Computed values

r²SCAN+rVV10 predicts that hexagonal AlN(10-10) on a cubic Fe(110) substrate (remark: this method missed its lab check) has an electronic permittivity of the film along the normal of 4.20.

r²SCAN+rVV10 predicts that Fm-3m HfO2(110), distorted by relaxation, on Fm-3m Cu(110) (remark: this method missed its lab check) has an electronic permittivity of the film along the normal of 4.95.

r²SCAN+rVV10 gives Fm-3m HfO2(110), distorted by relaxation, on Pm-3m NiAl(110) (remark: this method missed its lab check) an electronic permittivity of the film along the normal of 4.76.

r²SCAN+rVV10 gives P-3m1 Mg(OH)2(0001) on Fm-3m Pd(111) (remark: this method missed its lab check) an electronic permittivity of the film along the normal of 2.56.

r²SCAN+rVV10 predicts that I-42m Zr3GeO8(001) on Im-3m W(100) (remark: this method missed its lab check) has an electronic permittivity of the film along the normal of 4.56.

r²SCAN+rVV10 predicts that Fm-3m HfO2(110) on Fm-3m Ni(110) (remark: this method missed its lab check) has an electronic permittivity of the film along the normal of 4.93.

r²SCAN+rVV10 predicts that rhombohedral Ga2O3(01-12) on a hexagonal Ru(10-11) substrate (remark: this method missed its lab check) has an electronic permittivity of the film along the normal of 4.03.

r²SCAN+rVV10 predicts that perovskite YScO3(001) on a hexagonal WC(10-11) substrate (remark: this method missed its lab check) has an electronic permittivity of the film along the normal of 4.43.

r²SCAN+rVV10 predicts that cubic BaZrO3(100) on a cubic RuAl(100) substrate (remark: this method missed its lab check) has an electronic permittivity of the film along the normal of 4.51.

r²SCAN+rVV10 predicts that orthorhombic YAlO3(001) on a rutile IrO2(100) substrate (remark: this method missed its lab check) has an electronic permittivity of the film along the normal of 3.94.

r²SCAN+rVV10 predicts that cubic BaF2(111) on a cubic HfN(100) substrate (remark: this method missed its lab check) has an electronic permittivity of the film along the normal of 2.31.

r²SCAN+rVV10 gives monoclinic Nb2O5(100) on a hexagonal MoN(11-20) substrate (remark: this method missed its lab check) an electronic permittivity of the film along the normal of 5.81.